Simulation summary

At the r²SCAN level, Ta4CN(111) surface in C2/m, No. 12 shows a work function of 4.04 eV.
According to r²SCAN, AlFe3Si2(10-12) surface in P-3m1, No. 164 (non-spin-polarized) has a work function of 4.83 eV.
According to r2SCAN+rVV10, Hf2Ge(111) surface in I4/mcm, No. 140 has a work function of 3.96 eV.
According to r²SCAN, the (01-15) surface of Sc4Sb3Se in R-3m has a work function of 3.89 eV.
According to r²SCAN, AlLaCa(10-10) surface in P63/mmc, No. 194 has a work function of 2.43 eV.
At the r2SCAN+rVV10 level, Ti4ON4(100) surface in I4/m, No. 87 shows a work function of 3.90 eV.
At the r2SCAN+rVV10 level, Sn4NaSe5(310) surface in I4/m, No. 87 shows a work function of 4.53 eV.
According to r²SCAN, Zr3Hf6N(110) surface in Cmc21, No. 36 has a work function of 3.59 eV.
According to r²SCAN, the (10-12) surface of Sc2In in P63/mmc has a work function of 3.72 eV.
At the PBEsol level, Ti3C2As(10-10) surface in P63/mmc, No. 194 shows a work function of 4.42 eV.
According to r²SCAN, Rh2LiSb(331) surface in Fm-3m, No. 225 has a work function of 3.98 eV.
According to r²SCAN, AgTb2Si3(102) surface in Fmmm, No. 69 has a work function of 3.99 eV.